Computed values

| crystal | case | functional | remark | q<sub>Bader</sub>(C) with the core hole (hole charge included) [e] | screening electrons gained by the adsorbate with the core hole (Bader count, which overstates charge transfer) |
|---|---|---|---|---|---|
| dehydrated a-SiO<sub>2</sub> (strained, exposed Si sites, 1.4 free OH nm⁻²) | C atom (bonded to 3 F and C) of intact adsorbed CF3COOH, adsorption density 0.69 nm⁻² | r2SCAN on r2SCAN+rVV10 geometries | one small patch, and a learned potential made the glass; the surface is metastable, as it has a lower form; at best metastable, as a reacted form is lower; less sure, as electrons probably drifted into a level that the hole pulls down | 0.95 | 0.13 |